compound	system	method	remark	core-level Si 2p3/2 binding-energy shift (relative to Si bonded to 2 H and 2 N in gaseous SiH2(NHtBu)2) [eV]	initial-state part of the Si 2p3/2 shift (relative to Si bonded to 2 H and 2 N in gaseous SiH2(NHtBu)2) [eV]	final-state (screening) part of the Si 2p3/2 shift (relative to Si bonded to 2 H and 2 N in gaseous SiH2(NHtBu)2) [eV]
monoclinic HfO2(-111) hydroxylated to 2.3 bridged and 2.3 terminal OH groups/nm²	Si atom (in H3OSi; bonded to 2 H and O, and to 2 O of the surface) of the adsorbed product of the step O-SiH2(NHtBu)* + H2O → O-SiH2(OH)* + tBuNH2 (earlier: SiH2(NHtBu)2 binds at O-H and loses NHtBu as tBuNH2), surface coverage 0.76 nm⁻²	r²SCAN ΔSCF on r²SCAN+rVV10 geometries	not checked against measurements; the product may have lower forms	0.45	1.56	-1.11